wurtzite cadmium selenide (P6<sub>3</sub>mc), interstitial C atom / r2SCAN+rVV10 (remark: the spin is unsure; a lower state may be missing) / unpaired electrons (charge +3): 1 / unpaired electrons (charge +2): 0.0 / unpaired electrons (charge +1): 1 / unpaired electrons (charge 0): 2 / local moment on the C atom (charge +3, in its PAW sphere): 0.41 μB / local moment on the C atom (charge +1, in its PAW sphere): 0.22 μB
monoclinic IGZO (P2/m), native O interstitial adjacent to a native O interstitial, chemically ordered cations, lowest-energy relaxed structure in each charge state / hybrid DFT (HSE06) (remark: the pair may not be bound; not checked against measurements) / change in formation energy at a hydrostatic volume change of -1.5% (charge +2, Fermi level at the valence band top): 421 meV / change in formation energy at a hydrostatic volume change of +1.5% (charge +2, Fermi level at the valence band top): -412 meV / change in formation energy at -2% biaxial strain in the (001) plane (charge +2, Fermi level at the valence band top): 286 meV / change in formation energy at +2% biaxial strain in the (001) plane (charge +2, Fermi level at the valence band top): -283 meV / change in formation energy at -1% strain under uniaxial stress along [100] (charge +2, Fermi level at the valence band top): 21 meV / change in formation energy at +1% strain under uniaxial stress along [100] (charge +2, Fermi level at the valence band top): -26 meV
gaseous ZrO(OH)2, name: dihydroxooxozirconium / ωB97M-V//ωB97X-D3(BJ) (remark: not checked against measurements) / vertical ionization energy: 10.51 eV / adiabatic ionization energy: 9.34 eV / vertical electron affinity: 0.83 eV / adiabatic electron affinity: 1.00 eV / anion vertical detachment energy: 1.14 eV
Pca2_1 Hf<sub>0.5</sub>Zr<sub>0.5</sub>O<sub>2</sub>:(Al,Ce) with 6.25% Al and 3.12% Ce on the cation sublattice and 1.56% charge-compensating V_O on the O sublattice, zero external stress, random alloy modelled by one Zr<sub>15</sub>Hf<sub>14</sub>Al<sub>2</sub>CeO<sub>63</sub> SQS / hybrid DFT (HSE06) / mean static permittivity (at fixed strain): 24.3 / static permittivity along the long axis a (at fixed strain): 20.2 / static permittivity along b (at fixed strain): 25.8 / static permittivity along the polar axis c (at fixed strain): 27.0